{"compound": "gas-phase reaction Ag(EtCp) → Ag + EtCp", "method": "a collision-limit estimate on ωB97M-V//PBE0-D3(BJ)", "remark": "not checked against measurements", "log10(k∞,max/s⁻¹) at 200 °C": 0.8, "log10(k∞,max/s⁻¹) at 300 °C": 3.6, "log10(k∞,max/s⁻¹) at 400 °C": 5.5}
{"compound": "Al₂Sc", "space_group": "Fd3̄m, cubic", "system": "scandium on the aluminum site", "method": "r2SCAN + dilute-defect thermodynamics", "remark": "not checked against measurements", "apparent activation energy of defect formation at 300 °C in the perfectly stoichiometric compound [eV]": 1.59, "apparent defect formation energy at 300 °C, 0.2 at.% excess Al [eV]": 3.18, "apparent defect formation energy at 300 °C, 0.2 at.% excess Sc [eV]": 0.00}
{"compound": "reaction HCl* → Cl* + H* on Sc/Si-terminated ScSi(010) (axes c < a < b)", "method": "harmonic transition-state theory on r2SCAN+rVV10//rev-vdW-DF2", "remark": "the same calculation in rev-vdW-DF2 missed its lab check on barriers; the program warned about an electronic state; probably too high; no saddle, as the path falls straight to the products; a reactant or product has no intact minimum", "log10 of the backward rate constant in site⁻¹ s⁻¹ at 300 °C and unit coverages": -7.9}
{"compound": "α-cristobalite SiO2(101) with 4.9 Si-CH3 per nm²", "system": "C atom (in C5H8O2; bonded to 3 H and C; one of 2 alike) of reacted acetylacetone (enol) (turned into C6H11O2 (with CH3 from the slab, on Si)), coverage 0.61 per nm²", "method": "PBEsol ΔSCF on r2SCAN+rVV10 geometries", "remark": "its lab check passed, but had no case like this; other products may be lower", "carbon 1s ionisation energy referred to the adsorbate-free surface's vacuum level after calibration against a single measured line [eV]": 289.45}
{"compound": "β-Si3N4", "space_group": "P63/m", "system": "Ag on Si's site, net spin 4 μB at charge +1 and 3 μB at charge 0", "method": "r2SCAN meta-GGA", "remark": "the spin is unsure; one charge would lose its carrier to a band; from an extrapolated curve; such barriers missed their lab check, and real ones can be far lower", "classical barrier for hole capture at charge state 0 (configuration-coordinate diagram) [eV]": 0.21, "Marcus activation energy for hole capture by the defect in charge state 0 [eV]": 0.21}
{"compound": "a-InGaZnO₄ (cooling rate 3 K/ps)", "system": "O atom (bonded to 1 Ga and 2 Zn; 3.41 Å from the defect) at interstitial H (charge -1; as H on metal; nearest metals Ga at 1.6 Å, Zn at 2.0 Å, Zn at 2.4 Å, Ga at 3.1 Å and Zn at 3.1 Å)", "method": "r2SCAN meta-GGA", "remark": "not checked against measurements; a learned potential made the glass; usually not the lowest form at this charge; without the cell's charged background, about 0.2 eV higher per unit of positive charge; with the core hole its sign may differ", "O 1s binding energy shift in the initial-state approximation, relative to the O mean in the pristine film [eV]": -0.09, "initial-state contribution to the O 1s binding energy shift, referenced to the same atom with no defect present [eV]": 0.21}
{"compound": "pristine W(110)", "system": "reaction MoO2Cl2 → MoOCl2* + O* at a full inhibitor layer of butylphosphonic acid (bound by BuPO3H2 → PC4H10O3* + ½ H2; 5.4 per nm²), 1.48 nm² cell", "method": "optB88-vdW//r2SCAN+rVV10", "remark": "not checked against measurements; a higher saddle may lie on the way; other bonds change too; the inhibitors move aside, over an unknown barrier; the top may be a constrained point on the way into the layer", "apparent activation energy relative to the separated reactants [eV]": 1.02, "change in transition-state energy on inhibition, inhibited minus uninhibited, most favourable site on each surface [eV]": 5.31}
{"compound": "elemental ruthenium (Ru)", "space_group": "P6₃/mmc, hexagonal", "system": "(1 1 2̄ 14) surface plane, unreconstructed, vicinal to (0001)", "method": "r2SCAN+rVV10 on rescaled PBEsol geometries", "remark": "not checked against measurements", "workfunction [eV]": 4.77}
{"compound": "fluorine-passivated Si(100)-2×1 surface with one fluorine atom on each dimer atom", "system": "etch step (*Ge)(*Si)(*SiF)SiF + HF(g) → (*Ge)(*SiF)SiF2 + *SiH (HF breaking the Si-Si back bond; Ge in place of one of the site's Si neighbours), 1.18 nm² cell", "method": "HSE06-D3(BJ)//r2SCAN+rVV10 with a ωB97M-V cluster correction", "remark": "not checked against measurements", "E_ads = E(surface + reactant) − E(surface) − E(reactant) [eV]": -0.36, "ΔE (separated reactants → product) [eV]": -0.80}
{"compound": "bare Rh(111) surface", "system": "C atom (in CH3; bonded to 3 H, and to 2 Rh of the surface) of reacted SiMe3Cl (split into C2H6Si (on Rh), CH3 (on Rh) and Cl (on Rh)), coverage 1.01 per nm²", "method": "PBEsol ΔSCF on r2SCAN+rVV10 geometries", "remark": "not checked against measurements; other products may be lower", "ΔBE(C 1s) vs. C bonded to 3 H and Si in Me3SiCl(g) after adding Φ of the adsorbate-free surface [eV]": -0.97}
{"compound": "NH2 adsorbed on Ge(100)-(2×1), with one OH and one H on each dimer, and every OH on the same side of the row", "system": "coverage 0.78 per nm², intact", "method": "ωB97M-V//r2SCAN+rVV10", "remark": "not checked against measurements; at best metastable, as a reacted form is lower in r2SCAN+rVV10; a bond of the surface opens", "energy of adsorption, negative when adsorption is favorable [eV]": -1.65}
{"compound": "splitting of SiHCH₃* into co-products CH₃* and SiH* on the (111) face of copper", "method": "optB88-vdW//rev-vdW-DF2", "remark": "not checked against measurements", "reaction energy with each species adsorbed separately [eV]": 0.88}
{"compound": "wurtzite AlN with 8.33% La on the cation sublattice", "system": "(0001) film at -3% biaxial strain, one quasi-random Al44La4N48 cell", "method": "r2SCAN+rVV10", "Bader charge of Al (average) [e]": 2.50, "Bader charge of La (average) [e]": 1.78, "Bader charge of N (average) [e]": -2.44}
{"compound": "one Ru adatom on free-standing monolayer 1H-MoS₂ with two S vacancies, one per face at the closest possible separation, under 6% biaxial tensile strain", "system": "where it lands, in a periodic sheet of 79 atoms", "method": "HSE06+rVV10 on r2SCAN+rVV10 geometries", "remark": "the spin state depends on the k-mesh", "energy of the highest occupied state referenced to the atom-side vacuum level [eV]": -6.08, "E_LUMO − E_vac (atom side) [eV]": -5.75}
{"compound": "HfZrO4", "space_group": "Cmmm", "system": "N on O's site, on the 4g site with 1 Hf + 2 Zr neighbours at a mean 2.10 Å, in the growth that favours it most, with chemical potentials relative to the elements of -1.03 eV for N and -4.13 eV for O", "method": "r2SCAN with HSE06 band edges", "remark": "the host itself is unstable; the chemical potentials are unsure; not checked against measurements", "defect formation energy ΔH_D,q (q = +4, E_F = E_V) [eV]": -3.11, "defect formation energy ΔH_D,q (q = +3, E_F = E_V) [eV]": -1.49, "defect formation energy ΔH_D,q (q = +2, E_F = E_V) [eV]": -0.19, "defect formation energy ΔH_D,q (q = +1, E_F = E_V) [eV]": 1.37, "defect formation energy ΔH_D,q (q = 0, E_F = E_V) [eV]": 2.37, "defect formation energy ΔH_D,q (q = -1, E_F = E_V) [eV]": 4.17}
{"compound": "gaseous SiH(OEt)2", "system": "name: diethoxohydridosilicon", "method": "ωB97M-V//ωB97X-D3(BJ)", "remark": "not checked against measurements", "vertical ionisation energy (VIE) [eV]": 7.41, "adiabatic ionization energy [eV]": 6.04, "vertical electron affinity (VEA) [eV]": 0.47, "adiabatic electron affinity EA_ad [eV]": 1.41, "anion VDE [eV]": 2.11}